Compound & Symmetry & Case & Method & Remark & Lowest Γ-point phonon frequency excluding acoustic modes (imaginary reported as negative) [cm-1] \\
\hline
Cd1 Ga1 Se2 Te2 Tl1 & C2 & - & MACE-MPA-0 (machine-learned potential) & - & 37.80 \\
Al2 Ru1 & Fm3̄m & - & SevenNet-l3i5 (machine-learned potential) & - & 240.7 \\
Ca2 Ga1 O6 Pt1 & R3̄ & pressure: 16 GPa & MACE-MPA-0 (machine-learned potential) & - & -30.68 \\
Al4 Cu1 Ir1 Ta4 & Amm2 & - & PBEsol & - & 86.12 \\
Al3 Co2 Ni1 & C2/m & (001) in-plane biaxial strain of -4.5%, no out-of-plane cell relaxation & HSE06 & - & 205.9 \\
H & P6₃/mmc & pressure: 4 GPa & HSE06+D3 & doubtful: two programs disagree under rVV10 & -244.8 \\
Ag2 Au1 In1 & I4/mmm & - & MACE-MPA-0 (machine-learned potential) & - & 65.02 \\
Ru1 Zr2 & P3̄m1 & - & HSE12 & - & 82.04 \\